Computed values

SrCu$_{2}$CdSb$_{2}$ (P$\bar{3}$m1, trigonal) by DFT-PBEsol → electronic density of states near the Fermi level (within about 0.2 eV) 0.172 states/eV per atom, stiffness matrix element C11 122.4 GPa, stiffness matrix element C12 64.83 GPa, stiffness matrix element C13 34.73 GPa, stiffness matrix element C33 77.80 GPa, stiffness matrix element C44 0.47 GPa
BaVSSe2 (Amm2), spins ferromagnetic by vdW-DF-cx (remark: doubtful: the average over energy may be far from the value at the Fermi level itself, and can even change the other way) → electronic density of states near the Fermi level (within about 0.2 eV) 0.778 states/eV per atom
PbCa2NP (P4/mmm) by PBEsol+D3(BJ) → electronic density of states near the Fermi level (within about 0.2 eV) 0.224 states/eV per atom
Y$_{2}$NbCu$_{6}$ (P6/mmm, hexagonal) by DFT-HSE06 → electronic density of states near the Fermi level (within about 0.2 eV) 0.527 states/eV per atom
Zr3Pd4In2 (P-3m1), at 6 GPa by MS1 → electronic density of states near the Fermi level (within about 0.2 eV) 0.497 states/eV per atom
Cd$_{3}$SbCl$_{3}$ (Pm$\bar{3}$m, cubic), on the lattice of Cd3SbBr3 by DFT-r2SCAN → electronic density of states near the Fermi level (within about 0.2 eV) 0.061 states/eV per atom, G$_{VRH}$ 17.69 GPa, Hill-averaged Young's modulus 45.01 GPa, stiffness matrix element C11 60.05 GPa, stiffness matrix element C12 19.35 GPa, stiffness matrix element C44 16.11 GPa
Mo (Im-3m) by r2SCAN-L → electronic density of states near the Fermi level (within about 0.2 eV) 0.620 states/eV per atom, average electron speed at the Fermi level 7.832 10⁵ m/s
NbSnPtS$_{6}$ (P3m1, trigonal), +2.25% shear strain between [1-100] and [11-20] by rev-vdW-DF2 → electronic density of states near the Fermi level (within about 0.2 eV) 0.272 states/eV per atom, strain energy 1.799 meV atom⁻¹, shear stress 1.274 GPa